DFT results

[PBEsol] Cu2IrAg (P4/mmm): ΔEf = 0.2 eV atom⁻¹
[optB88-vdW] orthorhombic Bi1 Se1 Zr1 (Immm): mean atomic volume = 25 Å³/atom
[PET-OMat-S (machine-learned potential)] rhombohedral Al3 Mo1 Y2 (R-3m): bulk modulus B0 = 88 GPa
[r2SCAN] tetragonal Ca1 Cd4 Zn2 (I4/mmm): mean atomic volume = 21 Å³/atom
[r2SCAN] monoclinic Li2 Se5 Sr2 Th1 (C2/m), with the lattice vectors of Sr2ThLi2S5: ⟨dNN⟩ = 2.664 Å, mean radius of the first coordination shell around the selenium site = 2.872 Å
[TM] triclinic Al1 Cd1 Ga1 S1 Se3 (P1), (001) plane strained biaxially by -2% (remark: doubtful: the cell isn't fully relaxed): strain energy = 3.068 meV/atom, ⟨σ∥⟩ (tension positive) = -0.967 GPa
[GLLB-SC] SnSi2C3 (Imm2): calculated band gap = 2.1 eV
[LDA] tetragonal Mg1 Rh2 W1 (P4/mmm), (100) plane strained biaxially by +3% (remark: doubtful): average band velocity magnitude at EF = 4.795 10⁵ m/s
[PBEsol] triclinic ordered RuAl0.75In2.25 (P1), (001) plane strained biaxially by -1.2%: calculated band gap = 0.0 eV
[PBEsol] trigonal Ba1 K2 O2 (P-3m1): c33 = 18.08 GPa, c44 = 24.44 GPa, Poisson's ratio (Voigt–Reuss–Hill average) = 0.247, longitudinal wave velocity of the polycrystalline aggregate = 3.529 km s⁻¹, transverse sound velocity vt of the polycrystalline aggregate = 2.046 km s⁻¹, Debye temperature derived from elastic moduli = 244.3 K
[HSE06+D3(BJ)] trigonal As1 H1 Si1 (P3m1), with the lattice vectors of SiPH: calculated band gap = 2.3 eV
[evGW0@r²SCAN] rhombohedral Cu3 Nb1 S3 Se1 (R3m): calculated band gap = 2.7 eV
[PET-OMAD-S (machine-learned potential)] trigonal Cd2 Se1 Te5 Zn4 (P3m1): lowest zone-center optical phonon frequency (negative if imaginary) = 23.04 cm^-1, lattice thermal conductivity at room temperature, averaged over x, y and z = 3.114 W/m-K, lattice thermal conductivity perpendicular to the c axis at room temperature = 3.254 W/m-K, c-axis phonon thermal conductivity κph at room temperature = 2.833 W/m-K, isotopically pure lattice thermal conductivity κ_pure at room temperature, averaged over x, y and z = 3.168 W/m-K
[r2SCAN] tetragonal Al2 Ti1 V1 (P4/mmm): mean atomic volume = 15 Å³/atom
[MACE-MPA-0 (machine-learned potential)] trigonal C5 Nb2 Si3 (P3m1): lowest zone-center optical phonon frequency (negative if imaginary) = 71.33 cm^-1
[PET-OMAD-S (machine-learned potential)] InAl5As3Sb3 (P3m1), -1.5% biaxial strain in the (11-20) plane, other dimensions held: strain energy = 5.212 meV/atom, ⟨σ∥⟩ (tension positive) = -2.140 GPa